r²SCAN+rVV10 predicts that the band of the bend of CH bonded to two C and Ru (mixed with the C-C stretch of CH bonded to two C and Ru; the 2nd highest in wavenumber of 7 such; 2 modes per cell) at the reacting site after the step RuCp2 → Ru(C5H5)* + C5H5* on bare Ru(0001) (1.0 nm² cell) (remark: such values missed their lab check in r2SCAN+rVV10; the product may have lower forms) has an ω_harm (intensity-weighted mean) of 1367 cm^-1 and a harmonic freq. (deuterated, H → D) of 1247 cm^-1.
r2SCAN predicts that substitutional Re on the Zn site in ordered inverse spinel SnZn2O4 (P4_122) (4a site, CN = 6 (O), d_avg = 2.13 Å) has a rhenium Bader net charge at a total defect charge of +4 of 2.80 e, a rhenium Bader net charge at a total defect charge of +3 of 2.54 e and a rhenium Bader net charge at a total defect charge of +2 of 2.23 e.
rev-vdW-DF2 predicts that the reaction Mo(C6H6)2* → Mo(cyclo[CCHCHCHCHCH])(C6H6)* + H* on the (321) surface of Mo precovered with 1.2 C6H6 per square nanometre (supercell area of 1.67 nm²) (remark: this method missed its lab check on clean surfaces' barriers; an adsorbate's ring lies on the surface, and has nearly left its metal; DFT didn't follow the whole path) has an activation barrier relative to the adsorbed reactant of 0.36 eV.
r2SCAN gives ZnO:Lu (P6₃mc) with [Lu] = 5.9×10²⁰ cm⁻³ (1.39% of Zn sites) (regularly spaced neutral dopants, constrained to the pristine r2SCAN cell, no SO coupling) (remark: not checked against measurements) an impurity scattering potential for electrons (rms matrix element times cell volume) at q = 0.40 Å⁻¹ and 0.54 eV from the conduction band edge of 32 eV Å³.
HSE06-D3(BJ)//r²SCAN+rVV10 predicts that the etch step F2(g) → F (on a further Ge and a further Si) + F (on the site's own Si), with the surface's Ge-Si parted (the first reaction of F2 near the Si-Ge dimer bond of (*GeH)(*Si)2SiH) on H/Si0.5Ge0.5(100)-(2×1) at a coverage of one H on each dimer atom (at a site with one Si that starts bonded to H at 1.49, Si at 2.35, Si at 2.36 and Ge at 2.46 Å, 1.22 nm² cell) (remark: not checked against measurements; one random arrangement of the alloy) has an E(product) − E(separated reactants) of -5.66 eV.
RPBE on r²SCAN+rVV10 geometries gives a parallel-plate capacitor of wurtzite-type AlN(0001) with both Pt(111) plates grounded (8 cation planes thick, fcc Pt strained to fit the film, abrupt single-domain model, with 1/3 N added for each outermost cation at its top interface, polarized away from the top interface) (remark: the same calculation in HSE06 missed its lab check; an electrode reconstructed) an electron Schottky barrier height with polarization pointing away from the interface of 2.20 eV, a φBn at the interface where P points from the film into the electrode of 3.07 eV, a depth of the valence-band maximum below the electrode Fermi level (P away from the interface) of 2.16 eV and a hole Schottky barrier height with polarization pointing toward the interface of 1.30 eV.
rev-vdW-DF2 predicts that the band of the symmetric C-H stretch of CH3 bonded to Al (5 modes per cell) at the reacting site after the step O-SiMe3* + Al2Me6 → O-Al2Me5* + SiMe4 (earlier: SiMe3(NMe2) binds at O-H and loses NMe2 as HNMe2) on hydroxylated α-Al2O3(0001) (15.3 bridging OH/nm²) (1.4 nm² surface cell) (remark: such values missed their lab check in r2SCAN+rVV10; the product may have lower forms) has an ω_harm (intensity-weighted mean) of 2898 cm^-1.
HSE06 predicts that an O vacancy with 2 N in place of 2 O beside it near the interface of SiO2 on the polar faces of GaN (0.7 Å into the amorphous SiO2 from interface 1, the Ga face, (0001), of GaN against SiO2) (remark: one site in one model; the defect moves or rebonds away from this site) has a M_tot (spin) for charge state 0 of 0.00 Bohr magnetons.
optB88-vdW//rev-vdW-DF2 predicts that the reaction IrCp(CO)2* → Ir(CO)2* + (Cp)* on Ir(111) precovered with 7.4 O per nm² (1.61 nm² cell) (remark: the same calculation in rev-vdW-DF2 missed its lab check on clean surfaces' barriers; the barrier may be far too high, as the path may not begin at the reactant's lowest pose; DFT didn't follow the whole path) has an activation barrier relative to the adsorbed reactant of 1.25 eV and an apparent activation energy relative to the gas-phase reactant of -1.05 eV.
r²SCAN ΔSCF on r²SCAN+rVV10 geometries gives an O atom (in HO3Ru; bonded to Ru, and to Ge of the surface) of reacted RuO4 (split into GeHO3Ru (with GeH from the slab, on Ge) and O (on Ge)) on 2×1-reconstructed Ge(100) slab with both atoms of every dimer singly H-terminated (adsorption density 0.78 nm⁻²) (remark: its lab check passed, but had no case like this; other products may be lower; less sure, as electrons probably drifted into a level that the hole pulls down) an O 1s core ionization energy (relative to the vacuum level of the surface with no adsorbate, calibrated using one experimental peak) of 533.93 eV.
r²SCAN+rVV10//rev-vdW-DF2 predicts that the reaction Si3H8* → SiH3SiHSiH3* + H* on Ni-terminated δ-Ni2Si(100) (axes b < a < c) precovered with 2.9 CH2CHCH2 per nm² (1.05 nm² cell) (remark: the same calculation in rev-vdW-DF2 missed its lab check on clean surfaces' barriers; the layer rearranges into a higher form than its reference, and a lower one may exist; an adsorbate has partly split; an adsorbed state may be short-lived) has a reverse barrier height, Eb,rev, from products at infinite separation on the surface of 0.34 eV.
r²SCAN-D4/SMD//B3LYP-D4 predicts that aqueous acid attack by H3O⁺ on cluster-modeled Al2O3 (AlF2(H2O)-OAl(OH)2(H2O)) with hydrolytic Al-O bond rupture (hydrolytic pathway, 1 M etchant, 3 added explicit waters) (remark: this method missed its lab check; includes the metal's uptake of water; the metal may hold too few waters; forms with a further bridge, which can be much lower, were left out) has a ΔGRC relative to isolated reactants (T = 25 °C) of -52.4 kJ mol⁻¹, a free energy change from the separate reactants to the Al-O bond-breaking transition state at 25 °C of -12.7 kJ mol⁻¹ and a Gibbs free energy change from the separated reactants to the product complex at 25 °C of -37.6 kJ mol⁻¹.